DFT results

formula & system & method & remark & ⁶⁷Zn quadrupolar coupling constant C_Q [MHz] \\
\hline
amorphous InGaZnO4 & Zn atom (bonded to 4 O; 3.27 Å from the defect) at interstitial H (charge +1; as a hydroxyl; nearest metals In at 2.6 Å, Ga at 2.7 Å, Zn at 2.7 Å, Zn at 2.8 Å and Ga at 3.0 Å) & LAK on r²SCAN geometries & such values missed their lab check; a learned potential made the glass & 15.9 \\